Relaxed structures from a DFT study of an O vacancy holding one H in amorphous Sn-Zn oxide (Sn:Zn = 1:1)

They can include metastable forms and reference structures, such as a clean host or a free molecule. Learned potentials proposed many of the starting structures, and made any amorphous part.

A periodic cell (HO92Sn31Zn31, charge +1), relaxed in r2SCAN:
155
Lattice="12.4206 0 0 0 12.4206 0 0 0 12.4206" pbc="T T T"
O 3.274 2.034 0.138
H 1.235 10.643 0.113
Zn 11.737 6.476 0.201
Zn 6.508 11.083 0.163
O 11.236 11.43 0.243
Sn 2.72 5.516 0.292
Zn 11.544 9.457 0.318
O 1.175 4.095 0.373
O 4.717 6.218 0.393
Zn 8.617 8.514 0.374
O 8.455 10.676 0.398
Zn 3.109 11.558 0.944
O 11.247 2.205 1.128
Sn 12.301 0.447 1.21
Sn 5.513 4.632 1.378
O 11.311 5.11 1.379
O 8.223 5.285 1.48
O 8.384 1.089 1.604
O 6.917 8.232 1.593
O 1.286 11.382 1.553
O 1.825 6.62 1.677
Zn 9.371 2.668 1.771
O 9.76 7.552 1.804
Zn 6.484 1.22 1.889
O 3.4 4.338 1.915
Sn 0.047 3.599 1.988
O 6.453 11.452 2.092
O 1.218 1.885 2.165
Sn 3.253 2.251 2.244
O 5.331 2.74 2.18
Sn 2.888 8.484 2.157
O 11.8 9.282 2.177
O 3.832 0.319 2.287
Zn 8.618 11.67 2.261
Sn 9.861 5.659 2.612
Zn 7.104 6.711 2.844
O 11.554 12.262 3.001
Zn 6.955 9.455 3.131
O 5.891 5.264 3.173
O 9.97 3.715 3.26
Sn 0.35 10.642 3.292
Zn 2.506 5.684 3.387
O 8.962 9.878 3.368
O 3.956 10.101 3.364
O 3.726 7.226 3.49
Sn 10.493 8.465 3.472
O 0.707 4.404 3.626
Sn 5.078 11.737 3.562
O 11.294 6.628 3.832
O 1.621 9.095 3.771
Zn 5.743 3.551 4.14
O 5.701 1.11 4.219
O 8.543 5.942 4.191
O 8.795 12.349 4.323
O 2.842 2.284 4.353
O 7.478 2.92 4.542
O 6.765 7.913 4.482
Zn 10.59 0.573 4.595
O 6.475 10.73 4.609
O 11.374 9.862 4.685
O 1.471 11.637 4.653
Zn 1.21 1.112 4.869
Zn 4.883 7.578 4.894
Sn 8.931 4.102 5.067
Sn 2.855 10.133 5.124
Zn 7.453 1.075 5.218
Sn 12.412 5.519 5.237
O 11.838 1.787 5.253
O 2.079 5.559 5.33
Sn 9.118 10.526 5.324
Zn 4.294 1.401 5.54
O 9.463 8.285 5.518
O 4.485 3.957 5.596
O 4.128 11.75 5.574
O 10.749 4.551 5.753
Sn 2.422 3.67 6.077
Sn 7.76 7.161 6.061
Zn 12.353 9.111 6.142
O 4.468 9.175 6.099
O 10.383 11.768 6.289
O 12.203 7.134 6.49
Sn 5.813 10.794 6.539
O 9.205 2.655 6.586
O 5.7 6.679 6.602
O 1.722 9.487 6.632
O 1.844 1.724 6.71
O 0.515 4.012 6.74
O 8.218 5.266 6.705
O 7.762 10.121 6.688
O 6.679 0.245 6.917
Sn 11.283 2.789 6.911
Sn 5.107 4.871 7.302
Zn 10.362 7.715 7.285
O 4.345 1.595 7.46
O 6.457 3.452 7.644
O 11.16 9.551 7.731
Zn 4.556 8.162 7.841
O 3.228 4.237 7.868
Zn 1.131 7.31 7.87
O 8.251 7.828 7.992
Sn 11.448 11.567 7.958
O 3.033 7.054 8.058
Sn 2.688 0.699 8.179
O 11.038 1.145 8.227
Sn 8.421 3.782 8.186
Sn 6.101 1.496 8.442
O 5.8 9.722 8.404
Zn 2.09 10.067 8.429
O 3.602 11.357 8.399
O 10.455 3.935 8.518
O 1.002 11.885 8.497
Zn 7.917 9.725 8.577
Zn 9.289 0.662 9.1
O 7.968 2.002 9.103
O 10.594 6.927 9.075
O 5.014 5.61 9.233
O 0.882 5.763 9.192
O 0.796 8.732 9.292
Sn 2.927 5.575 9.414
O 8.655 11.196 9.524
Sn 11.505 5.146 9.715
Zn 8.604 6.9 9.665
Zn 11.282 8.805 9.745
O 7.968 4.927 9.812
O 5.643 12.418 9.784
O 3.369 9.195 9.897
O 11.334 11.159 9.924
O 2.683 1.433 10.037
O 5.332 2.559 10.04
Sn 4.789 10.584 10.036
Zn 5.893 4.365 10.361
O 12.266 3.349 10.505
Zn 0.562 11.97 10.55
O 2.978 4.263 10.975
Sn 1.81 8.559 11.003
O 9.644 0.799 11.09
O 2.661 6.783 11.122
Sn 4.597 1.15 11.245
Sn 1.656 2.705 11.319
O 10.104 9.132 11.347
Sn 9.725 11.172 11.283
O 10.425 5.596 11.355
Zn 10.845 2.373 11.454
O 7.846 7.041 11.517
O 5.899 9.617 11.453
O 1.359 10.457 11.564
O 3.976 11.676 11.685
O 0.557 1.035 11.779
Zn 8.028 1.541 11.945
Sn 8.457 5.058 11.905
O 0.144 7.971 11.95
O 9.13 3.177 12.159
O 6.54 4.186 12.151
O 6.285 0.792 12.327
Zn 5.953 7.805 12.308

A periodic cell (HO92Sn31Zn31, charge +1), relaxed in HSE06:
155
Lattice="12.4206 0 0 0 12.4206 0 0 0 12.4206" pbc="T T T"
O 3.28 2.044 0.128
H 1.258 10.648 0.113
Zn 11.731 6.462 0.179
Zn 6.522 11.084 0.157
O 11.247 11.456 0.236
Sn 2.714 5.523 0.279
Zn 11.582 9.478 0.313
O 1.171 4.107 0.357
O 4.696 6.212 0.381
Zn 8.635 8.506 0.379
O 8.467 10.691 0.395
Zn 3.129 11.548 0.962
O 11.26 2.209 1.145
Sn 12.317 0.453 1.212
Sn 5.476 4.63 1.362
O 11.32 5.117 1.395
O 8.271 5.308 1.476
O 1.293 11.389 1.548
O 8.361 1.114 1.625
O 6.926 8.23 1.581
O 1.84 6.617 1.67
Zn 9.374 2.685 1.77
O 9.758 7.561 1.844
Zn 6.452 1.216 1.89
O 3.389 4.33 1.89
Sn 0.065 3.607 1.966
O 1.232 1.902 2.138
O 6.453 11.441 2.099
Sn 3.256 2.248 2.237
O 5.314 2.754 2.179
Sn 2.892 8.478 2.158
O 11.798 9.296 2.177
O 3.863 0.33 2.28
Zn 8.595 11.685 2.271
Sn 9.883 5.667 2.631
Zn 7.135 6.698 2.826
O 11.587 12.264 2.998
O 5.9 5.266 3.13
Zn 6.968 9.441 3.134
O 9.941 3.729 3.271
Sn 0.366 10.637 3.283
Zn 2.499 5.69 3.38
O 8.972 9.88 3.39
O 3.955 10.122 3.366
O 3.722 7.232 3.493
Sn 10.507 8.478 3.48
O 0.676 4.402 3.614
Sn 5.088 11.732 3.568
O 1.64 9.106 3.761
O 11.29 6.638 3.853
Zn 5.74 3.582 4.133
O 5.701 1.098 4.213
O 8.553 5.942 4.204
O 2.843 2.294 4.339
O 8.794 12.341 4.344
O 6.778 7.893 4.487
Zn 10.611 0.527 4.603
O 7.456 2.943 4.59
O 6.471 10.719 4.613
O 1.486 11.635 4.632
O 11.409 9.848 4.673
Zn 1.217 1.107 4.878
Zn 4.894 7.583 4.89
Sn 8.929 4.108 5.069
Sn 2.861 10.143 5.115
Zn 7.447 1.081 5.22
Sn 12.406 5.502 5.236
O 11.837 1.757 5.279
O 2.059 5.531 5.315
Sn 9.094 10.52 5.33
Zn 4.292 1.397 5.545
O 9.455 8.3 5.526
O 4.479 3.952 5.607
O 4.136 11.744 5.579
O 10.751 4.537 5.745
Sn 2.422 3.667 6.075
Sn 7.768 7.147 6.057
Zn 12.372 9.095 6.137
O 4.471 9.182 6.088
O 10.395 11.713 6.284
O 12.21 7.117 6.487
Sn 5.808 10.797 6.534
O 9.206 2.668 6.582
O 5.705 6.659 6.605
O 1.736 9.512 6.62
O 1.885 1.723 6.699
O 0.509 3.983 6.721
O 8.231 5.265 6.708
O 7.751 10.146 6.697
O 6.649 0.246 6.92
Sn 11.271 2.781 6.9
Sn 5.099 4.865 7.305
Zn 10.367 7.727 7.286
O 4.345 1.594 7.475
O 6.448 3.466 7.671
O 11.19 9.55 7.74
Zn 4.551 8.158 7.819
O 3.216 4.26 7.853
Zn 1.115 7.287 7.891
O 8.241 7.825 7.979
Sn 11.45 11.565 7.956
O 3.024 7.06 8.083
Sn 2.685 0.709 8.191
O 11.013 1.13 8.194
Sn 8.419 3.772 8.176
Sn 6.091 1.493 8.448
O 5.772 9.745 8.396
Zn 2.074 10.075 8.428
O 3.574 11.374 8.425
O 10.454 3.927 8.507
O 0.987 11.905 8.49
Zn 7.885 9.732 8.581
Zn 9.277 0.65 9.114
O 7.96 1.993 9.066
O 10.596 6.911 9.071
O 5 5.588 9.231
O 0.877 5.737 9.198
O 0.794 8.725 9.297
Sn 2.925 5.572 9.414
O 8.658 11.18 9.546
Zn 8.604 6.87 9.641
Sn 11.501 5.125 9.703
Zn 11.279 8.797 9.746
O 5.626 0 9.785
O 7.983 4.904 9.813
O 3.353 9.215 9.916
O 11.32 11.183 9.916
O 2.676 1.457 10.031
Sn 4.767 10.596 10.037
O 5.342 2.544 10.056
Zn 5.916 4.353 10.353
O 12.264 3.344 10.511
Zn 0.549 11.97 10.562
O 2.957 4.272 10.971
Sn 1.804 8.553 10.996
O 9.633 0.797 11.099
O 2.648 6.782 11.114
Sn 4.591 1.146 11.247
Sn 1.655 2.71 11.319
O 10.435 5.569 11.343
Sn 9.734 11.175 11.289
O 10.126 9.148 11.36
O 5.879 9.633 11.444
Zn 10.838 2.375 11.469
O 7.867 7.032 11.507
O 1.332 10.438 11.57
O 3.952 11.689 11.674
O 0.569 1.045 11.788
Sn 8.464 5.064 11.913
Zn 8.031 1.532 11.979
O 0.161 7.963 11.96
O 9.123 3.185 12.167
O 6.545 4.224 12.164
O 6.27 0.788 12.329
Zn 5.954 7.816 12.306

A periodic cell (HO92Sn31Zn31, charge +1), relaxed in r2SCAN:
155
Lattice="12.4206 0 0 0 12.4206 0 0 0 12.4206" pbc="T T T"
O 3.231 2.024 0.113
Zn 6.512 11.154 0.146
Zn 11.402 6.83 0.204
O 11.195 11.417 0.248
Sn 2.466 5.471 0.311
O 1.103 3.97 0.437
Zn 8.657 8.6 0.41
Zn 12.334 9.847 0.376
O 8.473 10.679 0.389
O 4.763 6.475 0.727
Zn 2.825 11.427 0.69
O 11.176 2.204 1.056
Sn 12.218 0.466 1.23
O 11.361 5.2 1.254
Sn 5.449 4.565 1.412
O 8.231 5.211 1.43
O 8.364 1.101 1.592
H 4.576 6.852 1.627
O 9.913 7.545 1.603
Zn 9.297 2.713 1.715
O 1.771 6.661 1.71
O 6.976 8.223 1.69
O 1.171 11.442 1.671
O 3.385 4.361 1.814
Zn 6.465 1.222 1.864
Sn 12.304 3.602 2.04
O 6.441 11.525 2.058
O 3.709 0.227 2.178
O 1.105 1.888 2.239
Sn 3.167 2.175 2.201
O 5.248 2.686 2.179
Sn 2.77 8.61 2.205
O 11.878 9.336 2.176
Zn 8.608 11.674 2.274
Sn 9.891 5.639 2.495
Zn 7.115 6.656 2.916
O 11.429 12.284 3.028
O 10.125 3.696 3.163
O 5.882 5.203 3.186
Zn 6.958 9.403 3.228
O 3.812 7.249 3.345
Zn 2.496 5.731 3.374
Sn 10.545 8.457 3.358
O 8.973 9.779 3.374
O 3.907 10.076 3.411
Sn 0.291 10.722 3.382
Sn 5.001 11.743 3.465
O 0.696 4.439 3.603
O 11.311 6.65 3.758
O 1.565 9.127 3.859
O 8.623 5.921 4.029
O 5.655 1.104 4.199
Zn 5.74 3.481 4.176
O 2.831 2.3 4.311
O 8.769 12.251 4.317
O 7.543 2.899 4.429
O 6.382 10.731 4.539
Zn 10.513 0.595 4.646
O 6.765 7.848 4.56
O 11.307 9.841 4.7
O 1.409 11.689 4.739
Zn 1.15 1.189 4.827
Zn 4.849 7.627 4.89
Sn 8.921 4.169 5.024
Zn 7.434 1.036 5.143
Sn 12.405 5.549 5.2
Sn 2.825 10.181 5.167
O 11.774 1.821 5.26
O 2.089 5.597 5.295
Sn 9.208 10.431 5.344
Zn 4.228 1.379 5.51
O 4.466 4.015 5.585
O 9.459 8.23 5.612
O 4.098 11.766 5.572
O 10.734 4.593 5.714
Sn 2.417 3.707 6.062
O 4.429 9.184 6.119
Zn 12.351 9.116 6.151
Sn 7.681 7.339 6.288
O 10.335 11.778 6.332
O 12.22 7.141 6.461
Sn 5.803 10.802 6.483
O 9.172 2.745 6.573
O 8.173 5.357 6.641
O 1.711 9.496 6.645
O 7.71 9.978 6.584
O 1.839 1.767 6.669
O 0.5 4.056 6.709
O 5.639 6.772 6.701
O 6.695 0.234 6.872
Sn 11.247 2.847 6.911
Sn 5.057 4.931 7.309
Zn 10.389 7.715 7.31
O 4.333 1.583 7.425
O 6.42 3.506 7.603
O 11.193 9.582 7.724
O 3.2 4.219 7.875
Zn 1.11 7.272 7.866
Zn 4.452 8.225 7.92
O 2.996 6.988 8.033
Sn 11.396 11.59 8.021
Sn 2.649 0.741 8.16
O 11.022 1.19 8.233
Sn 8.379 3.878 8.163
O 8.269 7.896 8.18
Sn 6.096 1.514 8.389
O 5.821 9.819 8.365
Zn 2.047 10.132 8.414
O 3.541 11.393 8.446
O 10.425 4.008 8.51
Zn 7.916 9.816 8.55
O 0.967 11.938 8.486
Zn 9.27 0.748 9.091
O 7.939 2.058 9.051
O 10.724 6.983 9.067
O 0.888 8.744 9.239
O 4.952 5.618 9.259
O 0.87 5.768 9.264
Sn 2.899 5.555 9.437
O 8.794 11.263 9.393
O 5.674 0.029 9.748
O 7.853 4.887 9.826
Sn 11.471 5.175 9.758
Zn 11.407 8.848 9.801
O 3.52 9.095 9.809
O 2.645 1.468 10.016
O 5.277 2.569 9.984
Zn 8.922 7.376 9.994
Sn 4.804 10.623 10
O 11.431 11.074 9.989
Zn 5.919 4.335 10.265
O 12.202 3.361 10.529
Zn 0.697 11.867 10.597
Sn 1.898 8.584 10.948
O 2.878 4.274 11.025
O 9.802 9.025 11.032
O 9.638 0.757 11.082
Sn 4.578 1.171 11.212
O 2.71 6.79 11.202
Sn 9.751 11.1 11.241
Sn 1.588 2.665 11.327
O 10.277 5.742 11.303
Zn 10.778 2.364 11.428
O 5.94 9.694 11.435
O 7.785 7.077 11.596
O 1.549 10.422 11.648
O 3.986 11.701 11.617
O 0.566 0.972 11.797
Sn 8.355 5.075 11.841
O 0.075 8.128 11.811
Zn 8.029 1.499 11.915
O 9.047 3.187 12.086
O 6.372 4.32 12.133
O 6.267 0.837 12.294
Zn 6.099 7.944 12.321

A periodic cell (HO92Sn31Zn31, charge +1), relaxed in HSE06:
155
Lattice="12.4206 0 0 0 12.4206 0 0 0 12.4206" pbc="T T T"
O 3.237 2.032 0.105
Zn 6.523 11.158 0.137
Zn 11.399 6.825 0.192
O 11.22 11.431 0.225
Sn 2.451 5.479 0.3
O 1.093 3.986 0.418
Zn 8.668 8.601 0.414
Zn 12.348 9.849 0.362
O 8.486 10.692 0.39
O 4.755 6.479 0.721
Zn 2.836 11.415 0.688
O 11.184 2.202 1.078
Sn 12.231 0.468 1.229
O 11.37 5.204 1.274
Sn 5.412 4.566 1.394
O 8.276 5.236 1.423
O 8.337 1.133 1.609
H 4.566 6.853 1.614
O 9.938 7.548 1.605
Zn 9.296 2.733 1.719
O 1.782 6.66 1.703
O 6.989 8.219 1.689
O 1.181 11.458 1.67
O 3.374 4.36 1.779
Zn 6.428 1.224 1.85
Sn 12.319 3.607 2.019
O 6.435 11.535 2.053
O 3.728 0.232 2.172
O 1.12 1.906 2.204
Sn 3.168 2.165 2.195
O 5.223 2.7 2.178
Sn 2.777 8.61 2.212
O 11.905 9.352 2.166
Zn 8.563 11.7 2.289
Sn 9.91 5.644 2.511
Zn 7.133 6.638 2.907
O 11.462 12.281 3.025
O 5.882 5.199 3.148
O 10.105 3.708 3.178
Sn 10.58 8.469 3.325
Zn 6.979 9.364 3.257
Zn 2.488 5.74 3.367
O 3.809 7.257 3.351
O 8.988 9.738 3.404
O 3.896 10.094 3.41
Sn 0.314 10.725 3.374
Sn 5.006 11.736 3.461
O 0.665 4.442 3.59
O 11.3 6.666 3.776
O 1.577 9.138 3.857
O 8.631 5.912 4.029
O 5.65 1.088 4.188
Zn 5.739 3.503 4.171
O 2.828 2.305 4.299
O 8.774 12.219 4.325
O 7.53 2.913 4.469
O 6.366 10.71 4.529
Zn 10.531 0.553 4.648
O 6.775 7.818 4.589
O 11.323 9.82 4.681
O 1.421 11.685 4.73
Zn 1.154 1.183 4.852
Zn 4.855 7.623 4.9
Sn 8.924 4.171 5.022
Zn 7.43 1.026 5.134
Sn 12.402 5.53 5.199
Sn 2.835 10.186 5.164
O 11.771 1.797 5.284
O 2.073 5.567 5.28
Sn 9.22 10.398 5.354
Zn 4.227 1.369 5.513
O 4.461 4.007 5.601
O 4.106 11.756 5.577
O 10.736 4.587 5.71
O 9.438 8.232 5.673
Sn 2.418 3.703 6.061
Zn 12.369 9.1 6.136
O 4.432 9.187 6.112
Sn 7.678 7.316 6.316
O 10.361 11.732 6.32
O 12.236 7.124 6.453
Sn 5.806 10.807 6.47
O 9.177 2.762 6.572
O 8.189 5.353 6.648
O 1.722 9.516 6.635
O 7.712 10.028 6.587
O 1.876 1.766 6.666
O 0.496 4.027 6.685
O 5.639 6.746 6.718
O 6.664 0.243 6.865
Sn 11.235 2.843 6.903
Sn 5.045 4.922 7.324
Zn 10.413 7.709 7.31
O 4.332 1.582 7.437
O 6.413 3.521 7.628
O 11.226 9.586 7.723
O 3.183 4.237 7.865
Zn 1.105 7.257 7.882
Zn 4.445 8.231 7.916
Sn 11.408 11.591 8.011
O 2.993 6.989 8.057
Sn 2.65 0.754 8.175
O 10.999 1.175 8.204
Sn 8.378 3.871 8.16
O 8.211 7.905 8.197
Sn 6.088 1.513 8.391
O 5.793 9.852 8.351
Zn 2.027 10.146 8.409
O 10.427 4.003 8.502
O 3.51 11.411 8.477
O 0.956 11.961 8.479
Zn 7.884 9.833 8.55
O 7.934 2.049 9.015
Zn 9.262 0.736 9.104
O 10.713 6.972 9.067
O 0.889 8.743 9.241
O 4.934 5.589 9.267
O 0.861 5.749 9.267
Sn 2.892 5.552 9.44
O 8.778 11.257 9.424
O 5.657 0.034 9.741
O 7.873 4.862 9.836
Sn 11.466 5.162 9.75
Zn 11.404 8.854 9.79
O 3.517 9.106 9.817
O 2.639 1.497 10.012
O 5.286 2.559 9.994
Zn 8.913 7.382 9.984
Sn 4.788 10.635 9.996
O 11.416 11.091 9.972
Zn 5.939 4.325 10.269
O 12.201 3.36 10.532
Zn 0.675 11.871 10.609
Sn 1.897 8.583 10.938
O 2.856 4.286 11.024
O 9.816 9.037 11.04
O 9.635 0.755 11.091
Sn 4.575 1.172 11.208
O 2.693 6.791 11.198
Sn 9.756 11.103 11.243
Sn 1.587 2.672 11.329
O 10.296 5.716 11.299
Zn 10.777 2.366 11.444
O 5.923 9.706 11.428
O 7.8 7.073 11.593
O 1.554 10.414 11.636
O 3.976 11.715 11.601
O 0.571 0.986 11.804
Sn 8.369 5.08 11.847
O 0.094 8.121 11.812
Zn 8.037 1.498 11.946
O 9.048 3.196 12.098
O 6.382 4.346 12.15
O 6.258 0.838 12.283
Zn 6.106 7.948 12.318

A periodic cell (HO92Sn31Zn31, charge +1), relaxed in r2SCAN:
155
Lattice="12.4206 0 0 0 12.4206 0 0 0 12.4206" pbc="T T T"
O 3.237 2.01 0.127
Zn 6.038 7.529 0.056
Zn 11.422 6.858 0.191
Zn 6.547 11.265 0.152
Sn 2.648 5.507 0.32
O 8.42 10.674 0.293
O 11.159 11.438 0.313
O 1.163 4.056 0.41
O 4.668 6.162 0.433
Zn 8.593 8.581 0.367
Zn 12.378 9.909 0.351
Zn 2.855 11.457 0.715
O 11.202 2.241 1.077
Sn 12.227 0.493 1.254
O 11.366 5.235 1.252
Sn 5.445 4.551 1.394
O 8.252 5.191 1.415
O 8.398 1.103 1.575
O 9.898 7.563 1.564
O 1.178 11.447 1.629
Zn 9.329 2.721 1.73
O 1.863 6.68 1.708
O 6.939 8.177 1.705
Zn 6.508 1.26 1.872
O 3.358 4.305 1.929
Sn 12.372 3.659 1.986
O 11.912 9.336 2.131
O 6.465 11.568 2.069
O 3.714 0.223 2.201
O 1.129 1.916 2.202
Sn 3.18 2.186 2.235
O 5.261 2.668 2.172
Sn 2.951 8.508 2.21
Zn 8.6 11.686 2.299
Sn 9.881 5.656 2.492
Zn 7.066 6.648 2.979
O 11.492 12.289 3.057
O 10.092 3.727 3.185
O 5.884 5.173 3.175
Zn 6.928 9.378 3.245
Sn 10.56 8.479 3.292
O 8.963 9.787 3.336
Zn 2.529 5.69 3.397
O 4.016 10.045 3.428
Sn 0.343 10.702 3.356
Sn 5.028 11.764 3.485
O 0.688 4.452 3.601
O 3.758 7.231 3.554
O 11.29 6.669 3.744
O 1.639 9.146 3.772
O 8.608 5.941 4.032
O 5.651 1.125 4.233
Zn 5.725 3.481 4.19
O 2.811 2.277 4.342
O 8.78 12.263 4.314
O 7.534 2.904 4.436
O 6.43 10.759 4.545
O 6.747 7.863 4.598
Zn 10.536 0.57 4.665
O 11.321 9.832 4.652
O 1.454 11.67 4.724
Zn 1.128 1.155 4.859
Sn 8.917 4.175 5.01
Zn 4.846 7.593 5.019
Sn 2.866 10.147 5.141
Zn 7.449 1.056 5.16
Sn 12.386 5.549 5.193
O 11.764 1.829 5.266
O 2.057 5.583 5.325
Sn 9.206 10.424 5.315
Zn 4.201 1.368 5.524
O 4.445 4.028 5.596
O 9.456 8.25 5.622
O 4.117 11.754 5.573
O 10.716 4.608 5.73
Sn 2.391 3.705 6.075
Zn 12.322 9.14 6.137
O 4.465 9.216 6.209
Sn 7.693 7.344 6.301
O 10.358 11.732 6.314
O 12.212 7.152 6.437
Sn 5.833 10.82 6.487
O 9.152 2.752 6.586
O 8.175 5.368 6.643
O 1.716 9.435 6.585
O 7.719 9.991 6.579
O 1.793 1.775 6.684
O 0.473 4.051 6.718
O 5.655 6.777 6.753
O 6.701 0.262 6.891
Sn 11.231 2.845 6.918
Sn 5.028 4.938 7.33
Zn 10.407 7.705 7.302
O 4.29 1.542 7.442
O 6.405 3.512 7.578
O 11.206 9.552 7.745
Zn 1.154 7.257 7.791
O 3.186 4.183 7.893
O 3.026 6.946 8.004
Zn 4.442 8.234 7.991
Sn 11.214 11.545 8.122
Sn 2.576 0.759 8.174
O 10.993 1.188 8.241
Sn 8.36 3.908 8.162
O 8.257 7.913 8.19
Zn 1.872 10.196 8.323
Sn 6.066 1.558 8.379
O 5.898 9.906 8.437
O 3.43 11.375 8.448
O 10.407 3.994 8.529
Zn 8.016 9.85 8.509
O 0.879 11.967 8.474
Zn 9.26 0.874 9.103
O 7.888 2.111 9.102
O 10.71 6.968 9.06
O 0.855 5.75 9.188
O 0.923 8.729 9.187
O 9.095 11.296 9.175
O 4.94 5.603 9.281
Sn 2.873 5.537 9.436
O 5.665 0.05 9.745
Sn 11.478 5.169 9.749
O 7.853 4.933 9.822
Zn 11.418 8.785 9.829
O 3.623 9.04 9.85
Sn 4.716 10.699 9.91
O 5.239 2.595 9.972
Zn 8.884 7.315 9.973
O 2.621 1.417 10.053
O 11.523 10.988 10.081
Zn 5.888 4.367 10.351
O 12.227 3.366 10.521
Zn 0.752 11.914 10.583
Sn 1.901 8.599 10.903
O 2.926 4.253 11.006
O 9.705 9.034 10.964
O 9.631 0.731 11.073
O 2.589 6.776 11.145
Sn 4.583 1.206 11.222
Sn 9.804 11.096 11.235
Sn 1.604 2.698 11.348
O 10.287 5.753 11.296
Zn 10.84 2.322 11.426
O 7.756 7.034 11.612
O 1.615 10.441 11.623
O 4.05 11.695 11.638
O 0.025 8.198 11.741
O 5.721 9.615 11.678
O 0.526 1.008 11.794
Sn 8.391 5.028 11.838
Zn 8.045 1.55 11.912
O 9.133 3.167 12.059
O 6.481 4.132 12.165
H 4.882 9.629 12.171
O 6.288 0.856 12.277

A periodic cell (HO92Sn31Zn31, charge +1), relaxed in HSE06:
155
Lattice="12.4206 0 0 0 12.4206 0 0 0 12.4206" pbc="T T T"
O 3.248 2.025 0.117
Zn 6.048 7.513 0.067
Zn 11.419 6.847 0.179
Zn 6.563 11.261 0.152
Sn 2.645 5.517 0.31
Zn 12.392 9.91 0.335
O 8.44 10.688 0.293
O 11.186 11.454 0.292
O 1.165 4.071 0.394
O 4.655 6.156 0.425
Zn 8.604 8.581 0.365
Zn 2.867 11.45 0.717
O 11.215 2.242 1.097
Sn 12.241 0.497 1.253
O 11.378 5.235 1.273
Sn 5.414 4.546 1.381
O 8.302 5.2 1.409
O 8.376 1.132 1.592
O 9.919 7.561 1.562
O 1.188 11.463 1.63
Zn 9.331 2.744 1.73
O 1.878 6.681 1.7
O 6.949 8.167 1.708
Zn 6.475 1.258 1.856
O 3.348 4.3 1.907
Sn 12.394 3.662 1.964
O 11.932 9.352 2.117
O 6.461 11.579 2.068
O 3.732 0.234 2.192
O 1.145 1.93 2.172
Sn 3.183 2.183 2.228
O 5.244 2.678 2.169
Sn 2.956 8.509 2.215
Zn 8.563 11.716 2.328
Sn 9.901 5.656 2.509
Zn 7.086 6.631 2.984
O 5.884 5.17 3.141
O 11.517 12.286 3.05
O 10.066 3.735 3.206
Sn 10.591 8.487 3.256
Zn 6.947 9.343 3.273
Sn 0.36 10.706 3.345
Zn 2.527 5.7 3.389
O 8.976 9.743 3.37
O 3.997 10.068 3.424
Sn 5.029 11.761 3.481
O 0.655 4.453 3.589
O 3.752 7.245 3.564
O 11.279 6.685 3.76
O 1.647 9.159 3.766
O 8.62 5.934 4.034
O 5.646 1.111 4.222
Zn 5.724 3.503 4.188
O 2.81 2.284 4.331
O 8.784 12.231 4.328
O 7.518 2.919 4.483
O 6.409 10.74 4.534
O 6.759 7.836 4.629
O 11.332 9.809 4.631
Zn 10.555 0.525 4.673
O 1.459 11.667 4.712
Zn 1.132 1.153 4.875
Sn 8.92 4.178 5.011
Zn 4.851 7.593 5.03
Sn 2.869 10.156 5.134
Zn 7.442 1.047 5.154
Sn 12.383 5.53 5.191
O 11.759 1.805 5.289
O 2.042 5.553 5.308
Sn 9.217 10.387 5.328
Zn 4.199 1.361 5.527
O 4.439 4.019 5.614
O 4.119 11.748 5.573
O 10.717 4.604 5.727
O 9.433 8.248 5.695
Sn 2.392 3.701 6.075
Zn 12.334 9.126 6.122
O 4.463 9.222 6.201
Sn 7.686 7.325 6.336
O 10.379 11.682 6.308
O 12.228 7.134 6.429
Sn 5.829 10.827 6.473
O 9.159 2.77 6.586
O 1.722 9.457 6.57
O 7.714 10.037 6.576
O 1.827 1.774 6.678
O 0.468 4.024 6.697
O 8.19 5.367 6.654
O 5.651 6.751 6.761
O 6.667 0.27 6.884
Sn 11.22 2.841 6.911
Sn 5.015 4.93 7.342
Zn 10.437 7.695 7.306
O 4.285 1.542 7.454
O 6.398 3.527 7.603
O 11.237 9.552 7.748
Zn 1.148 7.246 7.806
O 3.169 4.204 7.884
O 3.021 6.949 8.026
Zn 4.428 8.248 7.99
Sn 11.207 11.539 8.125
Sn 2.571 0.772 8.186
O 10.972 1.173 8.213
Sn 8.36 3.9 8.158
O 8.181 7.924 8.216
Zn 1.834 10.218 8.307
Sn 6.055 1.56 8.379
O 5.868 9.944 8.419
O 10.41 3.988 8.521
Zn 7.985 9.869 8.502
O 3.395 11.392 8.468
O 0.863 11.992 8.477
Zn 9.254 0.864 9.109
O 7.883 2.101 9.063
O 10.692 6.956 9.064
O 0.847 5.737 9.195
O 0.929 8.731 9.186
O 9.108 11.287 9.178
O 4.924 5.579 9.284
Sn 2.867 5.538 9.439
O 5.648 0.057 9.737
Sn 11.473 5.155 9.741
O 7.873 4.905 9.831
Zn 11.42 8.78 9.834
O 3.628 9.053 9.863
Sn 4.695 10.718 9.899
O 2.616 1.45 10.045
O 5.251 2.586 9.984
Zn 8.867 7.322 9.964
O 11.519 10.992 10.076
Zn 5.911 4.358 10.347
O 12.23 3.366 10.526
Zn 0.74 11.918 10.594
Sn 1.905 8.6 10.89
O 2.907 4.267 11.005
O 9.71 9.044 10.973
O 9.629 0.723 11.075
O 2.58 6.782 11.14
Sn 4.581 1.206 11.22
Sn 9.816 11.097 11.237
Sn 1.607 2.707 11.348
O 10.309 5.721 11.294
Zn 10.841 2.325 11.441
O 7.768 7.022 11.613
O 1.618 10.428 11.616
O 4.024 11.713 11.611
O 0.037 8.19 11.731
O 5.722 9.648 11.659
O 0.538 1.022 11.802
Sn 8.407 5.027 11.843
Zn 8.058 1.536 11.943
O 9.132 3.167 12.065
H 4.885 9.64 12.145
O 6.489 4.167 12.181
O 6.281 0.849 12.266
